Computed values

formula & symmetry & system & theory & remark & result \\
\hline
SrZnGa₃ & Fmm2, #42 & - & HSE06 & - & computed band gap 0.0 eV \\
ScRhZn₄ & F4̄3m, #216 & Ti atom occupying a Sc lattice site, 1 in 4 & DD-r²SCANH & - & computed gap between filled and empty levels 0.000 eV; net spin moment of the cell 1.001 μB; largest spin moment on one atom 0.910 μB \\
Nb3AlC & Cmcm & - & r2SCAN & - & formation energy -0.6 eV/atom \\
FrK₂As & Fm3̄m, #225 & Se atom occupying an As lattice site, 1 in 8 & MS1 & doubtful: it includes the strain energy of another functional's geometry & substitution energy -0.7 eV \\
Y3CuAl3Si2 & P-62m & (10-10) surface, 17.8 Å film & LDA & doubtful: it includes the strain energy of another functional's geometry & surface energy 1.4 J/m2 \\
SnPb₂TeO₄Br₂ & Amm2, #38 & - & HSE06 & - & mean distance from Sn to its 4 nearest neighbours 2.254 Å \\
MnFe₅Ni₆ & C2/m, #12 & (100) surface, 18.2 Å film & GAM & - & computed band gap 0.0 eV \\
D024 TiPt₃ & - & Cu atom occupying a Ti lattice site (site 2 of 2), 1 in 8 & r²SCAN+rVV10 & - & density of states within about 0.4 eV of the Fermi level 0.507 states/eV per atom \\